DFT results

| Compound | Case | Method | Remark | Result |
|---|---|---|---|---|
| Ga vacancy near the interface between Al₂SiO₅ and GaN(0001) | 4.1 Å into GaN from interface 2, N-face GaN (0001̄) / Al₂SiO₅, 4-fold N coordination | TASK | one site in one model; the defect moves or rebonds away from this site; not converged with the cell's size; the same calculation in HSE06 missed its lab check | Fermi level position above the GaN VBM where the stable charge state changes between +3 and +2 0.30 eV; Fermi level position above the GaN VBM where the stable charge state changes between +2 and 0 0.29 eV |
| near-interface V_Ga for SiO₂ on polar-face GaN | 3.3 Å into the GaN from interface 1 (Ga-face (0001) GaN against SiO₂), site bonded to 4 N | r2SCAN | one site in one model; one charge is only metastable; a broken-symmetry spin state; the same calculation in HSE06 missed its lab check | Fermi level position above the GaN VBM where the stable charge state changes between +1 and 0 -0.02 eV |